Computed values

Q: What does rev-vdW-DF2 give for an ordered monolayer of the sulfonic acid C4H10O3S (R-SO3H → RSO3* + ½ H2, R = butyl) on bare RuAl(110) surface (surface density 3.19 molecules per nm², 2 in each cell) (remark: r2SCAN+rVV10's magnetism here may be an artefact)?
A: The N_gauche in the tails is 0 per cell, the mean number of adsorbate–substrate bonds is 3 per molecule, the average O–Al bond length (molecule–surface) is 2.03 Å and the average O–Ru bond length (molecule–surface) is 2.27 Å.

Task: estimate the rev-vdW-DF2 result for an ordered monolayer of the silanetriol C12H28O3Si (O-H* + R-Si(OH)3 → O-Si(OH)2R* + H2O, R = dodecyl) on hydroxylated rutile SnO2(110), with 4.7 terminal OH and 4.7 bridging OH per nm² (surface density 3.11 molecules per nm², 2 in each cell) (remark: sensitive to the slab's thickness; the silanes aren't cross-linked).
Answer: N_gauche in the tails 0 per cell, mean number of adsorbate–substrate bonds 1 per molecule and average Si–O bond length (molecule–surface) 1.65 Å

Task: estimate the rev-vdW-DF2 result for an ordered monolayer of the phosphonic acid C11H23O3P (R-PO(OH)2 → RPO3H* + ½ H2, R = undec-10-enyl) on clean Ag(111) (surface density 3.97 molecules per nm², 2 in each cell).
Answer: N_gauche in the tails 0 per cell, mean number of adsorbate–substrate bonds 3 per molecule and average O–Ag bond length (molecule–surface) 2.38 Å